First-principles data

formula  symmetry  case  method  result
LuIr2Al3  P6/mmm  -  DFT-PBEsol  volume 16.5 Å³ per atom
Sn₅PbTe₆  P3̄1m, trigonal  -  DFT-r2SCAN  density 6.495 g/cm³; mean distance to the nearest neighbour 3.212 Å; lattice constant a 7.667 Å; lattice constant c 7.866 Å; mean distance from Pb to its 6 nearest neighbours 3.267 Å; mean distance from Sn to its 6 nearest neighbours 3.217 Å
Ag2CdSnSTe3  Cm  -2% uniaxial strain along [010]  DFT-r2SCAN  lattice constant a 8.782 Å; lattice constant b 8.790 Å; lattice constant c 7.761 Å; density 5.748 g/cm³; mean distance to the nearest neighbour 2.614 Å; shortest distance from S to its first shell of neighbours 2.467 Å
Li₅NBr₂  Immm, orthorhombic  +2.25% shear deformation between [010] and [100]  rSCAN  calculated smallest direct gap 2.817 eV